compound & symmetry & functional & calculated band gap [eV] \\
\hline
Ba₂Sr₃(BO₃)₃Cl & No. 20 & DD-RSH-CAM with spin-orbit coupling & 7.7 \\